At the PBEsol ΔSCF on r2SCAN+rVV10 geometries level, a surface Hf atom (bonded to 6 O, and to N of the adsorbate; 1.7 Å below the adsorbate-free surface's top heavy atom) beside the adsorbed product of the step O-H* + O-Hf(NEtMe)3* → (O)2Hf(NEtMe)2* + HNEtMe (earlier: Hf(NEtMe)4 binds at O-H and loses NEtMe as HNEtMe) on hydroxylated monoclinic HfO2(-111), with 2.3 terminal OH and 2.3 bridging OH per nm² (coverage 0.76 per nm²) (remark: its lab check passed, but had no case like this; the product may have lower forms; less sure for a transition metal in a compound) shows a Hf 4f7/2 binding energy shift relative to the substrate peak of -0.01 eV.